Computed values

1. Y6CoTe2 (space group Amm2): r2SCAN+rVV10 states at the Fermi level 0.78 per eV per atom